{"compound": "a bilayer of GaSe-type In2SeTe (Te-In-In-Se from the bottom) on GaSe-type In2SeTe (Se-In-In-Te from the bottom) sliding from AbbA BccB to AbbA CaaC stacking", "system": "sites lettered from the bottom, anions in capitals", "method": "optB86b-vdW", "remark": "not checked against measurements; sensitive to the choice of valence shells", "interlayer binding energy [meV/Å²]": 18.90, "sliding barrier [meV per unit cell]": 22.32, "sliding barrier per area [meV/Å²]": 1.483, "peak interlayer shear stress [MPa]": 312}
{"compound": "a parallel bilayer of MoS2 sliding from AbA BcB to AbA CaC stacking", "system": "at -4% biaxial strain, sites lettered from the bottom, anions in capitals", "method": "optB86b-vdW", "remark": "not checked against measurements; this method probably binds layers somewhat too strongly", "interlayer binding energy [meV/Å²]": 25.62, "sliding barrier [meV per unit cell]": 12.79, "sliding barrier per area [meV/Å²]": 1.603}
{"compound": "monolayer GaSe-type AlS on a polar monolayer of α-In2Se3", "system": "2×2 on √3×√3 cells, rotated by 30°, the polar layer strained to fit, the polar layer's dipole away from GaSe-type AlS, which lies on its sixfold side", "method": "optB86b-vdW", "remark": "not checked against measurements; sensitive to the choice of valence shells", "interlayer binding energy [meV/Å²]": 16.25, "interlayer spacing between the facing atomic planes [Å]": 3.360}
{"compound": "bilayer of GaSe-type Ga2SSe (Se-Ga-Ga-S from the bottom) on ZrS2 sliding from AbC AbbA to AbC BccB stacking", "system": "stacking listed bottom to top, anions in uppercase, layers strained to a common in-plane lattice constant", "method": "DFT-LDA", "remark": "not checked against measurements; the LDA lacks long-range dispersion", "interlayer binding energy (in AbC AbbA stacking) [meV/Å²]": 11.75}